Simulation summary

formula & space group & system & theory & remark & surface energy [J/m²] \\
\hline
intermetallic NiSn6Bi(110) slab & C2/m & 10.3 Å thick film & SevenNet-l3i5 (machine-learned potential) & - & 0.37 \\
intermetallic Ir3Ni(110) slab & Pmmm & 6.5 Å thick film & HSEsol & doubtful: it includes the strain energy of another functional's geometry & 2.79 \\
intermetallic Fe8Pt(100) slab & I4/mmm & 17.1 Å thick film & PET-OMat-S (machine-learned potential) & - & 2.44 \\
intermetallic CrCo3(100) slab & I4/mmm & 5.2 Å thick film & DFT (r2SCAN) & - & 2.28 \\
Au2Al & Cmc21 & (010) surface, 13.3 Å film & hybrid DFT (HSE06) & doubtful: it includes the strain energy of another functional's geometry & 1.17 \\
K4OBr2(100) slab & I4/mmm & 10.2 Å thick film & SevenNet-0 (machine-learned potential) & - & 0.16 \\
intermetallic Ti2Ni3(001) slab & Cmcm & 8.5 Å thick film & DFT-PBEsol & - & 2.09 \\
SrSO3(010) slab & P21/m & 7.9 Å thick film & DFT (r2SCAN) & - & 0.67 \\
La2SbTe3(100) slab & P4/nmm & 4.4 Å thick film & DFT (LDA) & doubtful: it includes the strain energy of another functional's geometry & 0.67 \\
intermetallic RuNi2Cu(11-20) slab & R3m & 3.8 Å thick film & DFT (r2SCAN) & - & 2.30 \\
intermetallic Sc3PtGa5(10-10) slab & P-62m & 5.7 Å thick film & r2SCAN+SOC & doubtful: it includes the strain energy of another functional's geometry & 1.63 \\
yttrium palladium arsenide (Y2PdAs2) & P63mc & (11-20) surface, 6.4 Å thick film & rMS-RPBEl & doubtful: it includes the strain energy of another functional's geometry & 1.25 \\
ordered Zr0.5Ti1.5N(010) slab & Amm2 & 3.5 Å thick film & DFT (LDA) & doubtful: it includes the strain energy of another functional's geometry & 2.49 \\
intermetallic Mg3Ga(311) slab & Pm-3m & 11.7 Å thick film & PET-OMat-S (machine-learned potential) & - & 0.64 \\
VMoN2 & P-6m2 & (11-20) surface, 4.2 Å film & DFT-PBEsol & - & 3.03 \\
molybdenum nickel phosphide (MoNiP) & Pnma & (010) surface, 10.9 Å thick film & DFT (r2SCAN) & - & 2.09 \\
intermetallic MgLaZnIn(110) slab & F-43m & 5.1 Å thick film & DFT (r2SCAN) & - & 0.84 \\
Ti3NbC2N2(11-20) slab & R3m & 6.1 Å thick film & PET-MAD-S 1.6 (machine-learned potential) & - & 3.24 \\
hafnium iron platinum antimonide (Hf2FePtSb2) & I-42d & (110) surface, 6.6 Å thick film & PET-OMat-S (machine-learned potential) & - & 1.43 \\
MgYPdAg & F-43m & (110) surface, 12.0 Å film & MACE-MPA-0 (machine-learned potential) & - & 0.81 \\
intermetallic La4Pd2Sn5(110) slab & C2/m & 12.9 Å thick film & PET-OMAD-S (machine-learned potential) & - & 0.99 \\
KLi2AsBr6(10-10) slab & R-3 & 7.7 Å thick film & DFT (r2SCAN) & doubtful: it includes the strain energy of another functional's geometry & 0.17 \\
lanthanum cobalt platinum oxide (La2CoPtO6) & P21/c & (010) surface, 5.8 Å thick film & HISS & doubtful: it includes the strain energy of another functional's geometry & 1.49 \\
intermetallic ZrTa2Nb3(110) slab & P4/mmm & 9.3 Å thick film & PET-OMAD-S (machine-learned potential) & - & 2.01 \\